Calculated properties

formula, space group, case, method, magnetic moment of Pt [μB], relaxation volume [Å³], shortest Pt-Si distance [Å], shortest Pt-Ru distance [Å]
cubic ruthenium monosilicide (RuSi), "Pm-3m, #221", "one extra Pt atom, occupying a Si site after displacing its Si atom", DFT-r2SCAN, 0, 29.6, 2.57, 2.64